Simulation summary

ωB97M-V//PBE0-D3(BJ) run on gas-phase reaction GaBr3(NH3) → GaBr3 + NH3 (remark: this method missed its lab check) finished: bond strength as the dissociation enthalpy at T = 298 K = 118.6 kJ mol⁻¹, free energy change ΔG for the reaction at 298 K, 1 bar = 79 kJ mol⁻¹, free energy change ΔG for the reaction at 500 K, 1 bar = 50 kJ mol⁻¹, free energy change ΔG for the reaction at 700 K, 1 bar = 22 kJ mol⁻¹
scalar-relativistic ωB97M-V run on pair of neutral Ar and Tl atoms in vacuum, lowest state found, E(AB) − E(A) − E(B) (remark: not checked against measurements; lacks spin-orbit coupling, which matters here) finished: E_int at R = 1.6 Å = 18.78 eV, E_int at R = 1.8 Å = 9.388 eV, E_int at R = 2 Å = 4.745 eV, E_int at R = 2.2 Å = 2.393 eV, E_int at R = 2.4 Å = 1.182 eV, E_int at R = 2.6 Å = 0.559 eV
LDA on r2SCAN+rVV10 geometries run on ferroelectric t-BaTiO3(001) (P4mm) between (001)-oriented platinum plates with no voltage across them, 17-cation-layer film, BaO termination, biaxial epitaxial strain of -2%, fcc-Pt strained to the film lattice, abrupt monodomain model (remark: the same calculation in r2SCAN+rVV10 missed its lab check; a band edge may be pinned at the Fermi level; includes any change in the interface's bonding) finished: Δφ_Bn on switching P from pointing toward the electrode to pointing away from it = -0.39 eV
r2SCAN+rVV10 run on HNMe2 adsorbed on amorphous Si3N4 with 4.3 NH2 and 4.3 NH per nm², associative (non-dissociative) adsorption at 0.86 nm⁻² (remark: one small patch, and a learned potential made the glass; the surface is metastable, as it has a lower form) finished: Q_Bader(adsorbate), net = -0.01 e, shift in the local vacuum level above the surface upon adsorption = -0.29 eV
HSE06 (relaxed in HSE06) run on H interstitial in amorphous In-Ga-Zn-O (In:Ga:Zn = 1:3:2), per-site values, averaged (remark: a learned potential made the glass; not checked against measurements; some of its traps are shallow in r2SCAN, and may ionise in a larger cell) finished: hydride-to-hydroxyl conversion energy at charge -1 with two electrons trapped beside the OH = -0.37 eV
r2SCAN run on amorphous InGaO_x (In/Ga = 1/1), Ga atom (bonded to 4 O; 3.05 Å from the defect) at interstitial H (charge -1; as H on metal; nearest metals Ga at 1.7 Å, Ga at 2.2 Å, In at 2.3 Å, In at 2.9 Å and Ga at 3.1 Å) (remark: such values missed their lab check; a learned potential made the glass; usually not the lowest form at this charge; includes a lasting rearrangement of the glass) finished: nuclear quadrupole coupling constant C_Q of ⁷¹Ga = 12.2 MHz, EFG asymmetry parameter η = 0.75
B3LYP-D4/C-PCM run on aqueous cleavage of the Sn-O bond of Sn(CH3)(OH)2-OSn(OH)2CH3 (a cluster model of a tin-oxo resist) by HF2⁻ with NH4⁺, 3 additional explicit water molecules, 1 M preassociated etchant, incoming ligand binds to the metal first (remark: this method missed its lab check; the metal has fewer neighbors than in many solids, so may react far more easily than its film; the metal may hold too few waters; ωB97M-V's barriers on metals are below measured ones; forms with a further bridge, which can be much lower, were left out) finished: free-energy increase ΔG at 25 °C between the two states identified by ωB97M-V as setting the barrier = 40.2 kJ mol⁻¹
LAK on r2SCAN geometries run on amorphous GaZnO_x (Ga/Zn = 1/2), O atom (neighbours Ga at 1.83 Å (which has 4 O), Zn at 1.87 Å (3 O), Zn at 1.97 Å (4 O); 2.94 Å from the defect) at an O vacancy (charge +1; the missing O was bonded to 1 Ga and 2 Zn; nearest metals Zn at 1.6 Å, Ga at 1.8 Å, Zn at 2.4 Å, Ga at 3.2 Å and Zn at 3.4 Å) (remark: not checked against measurements; a learned potential made the glass; this form is never the stable one in HSE06) finished: ¹⁷O isotropic hfcc = -29.5 MHz, principal ¹⁷O hyperfine coupling constant of smallest magnitude = -15.3 MHz, ¹⁷O hyperfine principal value (intermediate in magnitude) = -15.7 MHz, ¹⁷O hyperfine principal value (largest in magnitude) = -57.4 MHz
PBE0-D3(BJ)//ωB97X-D3(BJ) run on product complex for the gas-phase ligand-exchange reaction BCl3 + Al(CH3)3 → BCl2CH3 + Al(CH3)2Cl, singlet spin state (remark: not checked against measurements) finished: enthalpy at 298 K with respect to the infinitely separated reactants = -160.3 kJ mol⁻¹
r2SCAN-D4//ωB97X-D3(BJ) run on the gas-phase dissociative ionization e⁻ + GaCl(NH2) → GaCl⁺ + NH2 + 2 e⁻ (remark: not checked against measurements) finished: thermodynamic threshold energy at 0 K = 11.24 eV
r2SCAN+rVV10 run on (101)-oriented α-cristobalite SiO2 with a single-silanol surface concentration of 4.9 × 10¹⁴ cm⁻², O atom (in a molecule with no bond to the surface; bonded to C; accepting 2 H bonds from O) of intact adsorbed hexafluoroacetylacetone (enol), at a coverage of 0.61/nm² finished: interatomic distance between bonded O and C atoms = 1.24 Å, shortest H···acceptor distance among hydrogen bonds accepted from O = 1.64 Å, z coordinate relative to the highest non-hydrogen atom of the slab without adsorbate = 1.3 Å
optB88-vdW//rev-vdW-DF2 run on CHCCHCHCHC adsorbed on Pt(111) (remark: the same calculation in rev-vdW-DF2 missed its lab check) finished: ΔE_form (ref. CH4(g) and H2(g)) = 6.10 eV
BEEF-vdW on rev-vdW-DF2 geometries run on bare Cu(111) substrate, ordered monolayer of the thiol C11H24OS (R-SH → RS* + ½ H2, R = 11-hydroxyundecyl) (remark: not checked against measurements; without the metal adatoms that real thiolates bind; a small difference, which magnifies errors) finished: incremental reaction energy per added molecule (3.64 → 4.55 nm⁻², negative if exothermic) = -1.9 eV, incremental reaction energy per added molecule (4.55 → 5.21 nm⁻², negative if exothermic) = -1.0 eV
r2SCAN run on Mo5Si3 (pentamolybdenum trisilicide) (I4/mcm), Mo on the Si site, 4a sublattice of Si finished: defect relaxation volume (192-site supercell) = 7.4 Å^3, d_min(defect–Si) = 2.49 Å, Q_Bader(Mo), defect atom = -0.02 e
r2SCAN+rVV10 run on bare C54-TiSi2(001), C atom (bonded to 3 C, and to Ti of the surface) of intact adsorbed Pt(MeCp)Me3, coverage 0.64 per nm² (remark: the thin slab distorts; the surface is metastable, as it has a lower form; partly dissociated, with a bond stretched by over 18%; at best metastable, as a reacted form is lower) finished: smallest bond length d(C–C) = 1.40 Å, longest C–C bond length = 1.49 Å, adsorbate–surface C–Ti bond length = 2.52 Å, z coordinate relative to the highest non-hydrogen atom of the slab without adsorbate = 2.6 Å
detailed balance with unit sticking on r2SCAN+rVV10//rev-vdW-DF2 run on CH3CHO adsorbed on Ni-terminated δ-Ni2Si(100) (axes b < a < c) (remark: the same calculation in rev-vdW-DF2 missed its lab check on binding energies) finished: common logarithm of the desorption rate coefficient k_des in s⁻¹ at 200 °C = 5.5, common logarithm of the desorption rate coefficient k_des in s⁻¹ at 300 °C = 7.3, common logarithm of the desorption rate coefficient k_des in s⁻¹ at 400 °C = 8.6
B2GP-PLYP-D3(BJ)//ωB97X-D3(BJ) run on gas-phase dipolar dissociation e⁻ + W(CO)2(NH3) → W(CO)(NH3)⁻ + CO⁺ + e⁻ (remark: not checked against measurements) finished: thermodynamic threshold energy at 0 K = 16.12 eV
PBEsol ΔSCF on r2SCAN+rVV10 geometries run on amorphous Al2O3 with 7.2 OH per nm², N atom (in a molecule with no bond to the surface; bonded to H and 2 C; donating an H bond to O) of intact adsorbed pyrrole, coverage 0.90 per nm² (remark: one small patch, and a learned potential made the glass; the surface is metastable, as it has a lower form; a bond of the surface opens) finished: N 1s binding energy (referenced to the vacuum level of the adsorbate-free surface, calibrated to one measured line) = 404.80 eV
harmonic transition-state theory on optB88-vdW//rev-vdW-DF2 run on Ru(10-15): CHCCHC* → 2 CHC* (remark: the same calculation in rev-vdW-DF2 missed its lab check on barriers) finished: decadic logarithm of the forward rate coefficient in s⁻¹ at 200 °C = 2.9, decadic logarithm of the forward rate coefficient in s⁻¹ at 300 °C = 4.8, decadic logarithm of the forward rate coefficient in s⁻¹ at 400 °C = 6.2, base-10 logarithm of the per-site reverse rate constant in s⁻¹ at 300 °C and unit coverages = -5.0
PBEsol run on Rh (rhodium) (Fm-3m), (112) surface, miscut from (111), without reconstruction (remark: not checked against measurements) finished: surface energy γ = 2.83 J/m^2
ωB97X-D3(BJ) run on RuCl4 + CH3OH → Ru(CH3O)Cl3 + HCl TS (protolysis, gas phase), singlet-state reaction finished: absolute value of the imaginary frequency = 994 cm⁻¹, net charge of the first reactant fragment from Hirshfeld population analysis = -0.16 e
B2GP-PLYP-D3(BJ)//ωB97X-D3(BJ) run on loss of Cl⁻ from WHCl3 on gas-phase electron attachment to leave neutral WHCl2 (remark: not checked against measurements) finished: thermodynamic threshold energy at 0 K = 0.85 eV
r2SCAN run on H interstitial in amorphous In-Ga-Zn-O (In:Ga:Zn = 10:1:1), realization no. 4 of the 177-atom cell, electron chemical potential at the CBM, atomic reference ½H2 (remark: a learned potential made the glass; the activation energy is too high, to judge by measurements) finished: sum of the lowest formation energy and the long-range migration barrier, charge +1 = -0.21 eV
DLPNO-CCSD(T)/CBS//B3LYP-D4 plus ωB97M-V/SMD solvation with no outer waters run on reaction [Cd(H2O)7]²⁺ + NO3⁻ ⇌ [Cd(NO3)(H2O)5]⁺ + 2 H2O in aqueous solution, ligand, in any protonation state: nitrate (remark: the same calculation in ωB97M-V/SMD missed its lab check; the method's mean absolute error on like measurements is 9.5 log units) finished: decadic logarithm of the complexation constant at 25 °C = 5.1
transition-state theory on PBE0-D3(BJ) run on gas-phase reaction GaMe2(OiPr) → GaMe2(OH) + propene (remark: not checked against measurements) finished: log10(k∞/s⁻¹) at 200 °C = -14.6, log10(k∞/s⁻¹) at 300 °C = -9.6, log10(k∞/s⁻¹) at 400 °C = -6.1
ωB97M-V//ωB97X-D3(BJ) run on reaction SeOCl⁺(g) → SeCl⁺(g) + O(g) (remark: not checked against measurements) finished: energy change on dissociation at 0 K = 3.61 eV
ωB97M(2)//PBE0-D3(BJ) run on gas-phase reaction Si(CH3)3(OC(CF3)(CHC(CF3)(O))) → Si(CH3)(OC(CF3)(CHC(CF3)(O))) + C2H6 (remark: not checked against measurements; a ground state's spin is unsure) finished: ΔH_298K of reaction = 174.8 kJ mol⁻¹
harmonic transition-state theory on r2SCAN+rVV10//rev-vdW-DF2 run on Co(PF3)3* → Co(PF3)2* + PF3* on Co/Si-terminated CoSi(100) (remark: the same calculation in rev-vdW-DF2 missed its lab check on barriers; a bond is so stretched that an adsorbate may be little more than its pieces; the energy of spin polarization is rev-vdW-DF2's; no saddle, as the path falls straight to the products; the slab's lower magnetic state isn't used) finished: base-10 logarithm of the per-site reverse rate constant in s⁻¹ at 300 °C and unit coverages = -1.2
RPBE//rev-vdW-DF2 run on reaction of adsorbed Al(CH3)2 with adsorbed MoO2I2 to form adsorbed Al(CH3)2I and MoO2I on Mo(321) (remark: the barrier may be too low, as DFT didn't follow the whole path; only an estimate, as no saddle converged; the top lies below the separated reactants or products) finished: activation barrier with respect to the separately adsorbed reactants = 0.40 eV
r2SCAN run on amorphous mixed oxide of indium, gallium and zinc in the atomic proportions 2:1:1, O atom (bonded to 1 In and 2 Ga at 1.85 to 2.15 Å), defect-free quenched configuration #5 (remark: such values missed their lab check; a learned potential made the glass) finished: C_Q (e²qQ/h) of ¹⁷O = 6.10 MHz, EFG asymmetry parameter η = 0.56
PBE0-D3(BJ)//ωB97X-D3(BJ) run on the gas-phase dissociative electron attachment e⁻ + SnBr2I → SnBrI⁻ + Br (remark: not checked against measurements) finished: thermodynamic threshold energy at 0 K = -0.20 eV
HSE06 run on H2 interstitial in melt-quenched amorphous InGaZnO4 (quench rate: 3 K/ps), averaged over void-adjacent sites (remark: a learned potential made the glass; not checked against measurements) finished: lowest elementary-step barrier from H2 to a metal-bound hydrogen atom and a hydroxyl group in the 0 charge state = 0.61 eV, minimum energy barrier for one H2 hop to another site at charge 0 = 0.81 eV